crystal  method  shortest distance across the interface [Å]  interface dipole potential [eV]
cubic Ti2C(100) deposited on SiC(100) [F-43m]  r2SCAN+rVV10  1.54  -2.23